DFT results

La$_3$LuN$_2$Se$_2$F$_2$ [Cm] by PET-MAD-S 1.6 (machine-learned potential) → polycrystalline shear modulus in the Voigt-Reuss-Hill approximation 32.74 GPa, isotropic Young's modulus in the Voigt–Reuss–Hill (VRH) scheme 84.43 GPa, largest normal-mode wavenumber at the simulation cell's Brillouin-zone center 524.3 cm⁻¹, enthalpy of mixing ΔH$_{mix}$ from the C2/m end members La$_2$NSeF and Lu$_2$NSeF 54.38 meV/atom, Hill-averaged Poisson ratio 0.289, longitudinal sound velocity v$_l$ (polycrystalline) 4.168 km s⁻¹
Mg2CdZnSe3S [Cm] by GGA-PBEsol → polycrystalline shear modulus in the Voigt-Reuss-Hill approximation 18.28 GPa, isotropic Young's modulus in the Voigt–Reuss–Hill (VRH) scheme 49.35 GPa, largest normal-mode wavenumber at the simulation cell's Brillouin-zone center 328.3 cm⁻¹, enthalpy of mixing ΔH$_{mix}$ from the I$\bar{4}$2m end members Mg$_2$CdZnSe$_4$ and Mg$_2$CdZnS$_4$ 3.155 meV/atom, Hill-averaged Poisson ratio 0.350, longitudinal sound velocity v$_l$ (polycrystalline) 4.361 km s⁻¹